DFT results

compound & case & functional & remark & electronic spin-state splitting E$_{quartet}$ − E$_{doublet}$ [eV] \\
\hline
gaseous Ta(O)H⁻ & doublet, anion of: hydridooxotantalum & ωB97M-V//ωB97X-D3(BJ) & - & 0.41 \\
gaseous TaEtCl & name: chloro(ethyl)tantalum & r2SCAN-D4//ωB97X-D3(BJ) & a ground state's spin is unsure & 0.01 \\
gaseous Mo(C2H4)(CO)2⁺ & doublet, cation of: dicarbonyl(ethylene)molybdenum & r2SCAN-D4//ωB97X-D3(BJ) & a ground state's spin is unsure & 0.24 \\
gaseous MoOCl(OEt)⁻ & doublet, anion of: chloro(ethoxo)oxomolybdenum & ωB97M-V//ωB97X-D3(BJ) & - & 0.32 \\
gaseous TaCl2(NMe2)⁻ & doublet, anion of: dichloro(dimethylamido)tantalum & r2SCAN-D4//ωB97X-D3(BJ) & a ground state's spin is unsure & -0.03 \\
gaseous Co(EtCp)2 & name: bis(ethylcyclopentadienyl)cobalt & B2GP-PLYP-D3(BJ)//ωB97X-D3(BJ) & - & 0.67 \\
gaseous Ti(NH2)(NMe2)⁻ & doublet, anion of: amido(dimethylamido)titanium & B2GP-PLYP-D3(BJ)//ωB97X-D3(BJ) & spin-contaminated & 0.37 \\
gaseous RuO2Cl2⁻ & doublet, anion of: dichlorodioxoruthenium & PBE0-D3(BJ)//ωB97X-D3(BJ) & - & 0.19 \\
gaseous Co(allyl)⁺ & doublet, cation of: (allyl)cobalt & ωB97M-V//ωB97X-D3(BJ) & spin-contaminated & 0.29 \\
gaseous WF2Cl2⁻ & doublet, anion of: dichlorodifluorotungsten & r2SCAN-D4//ωB97X-D3(BJ) & - & 0.09 \\
gaseous IrBr3⁻ & doublet, anion of: iridium tribromide & r2SCAN-D4//ωB97X-D3(BJ) & a ground state's spin is unsure & 0.02 \\
gaseous FeBr(CO)3 & name: bromotricarbonyliron & B2GP-PLYP-D3(BJ)//ωB97X-D3(BJ) & a ground state's spin is unsure & 0.47 \\
gaseous RhMeF & name: fluoro(methyl)rhodium & PBE0-D3(BJ)//ωB97X-D3(BJ) & - & 0.23 \\
gaseous ZrMe & name: methylzirconium & PBE0-D3(BJ)//ωB97X-D3(BJ) & a ground state's spin is unsure & -0.13 \\
gaseous Mo(CO)2(PMe3)⁺ & doublet, cation of: dicarbonyl(trimethylphosphine)molybdenum & ωB97M-V//ωB97X-D3(BJ) & - & 0.30 \\
gaseous TiF(NH2)⁻ & doublet, anion of: amidofluorotitanium & ωB97M-V//ωB97X-D3(BJ) & - & 0.44 \\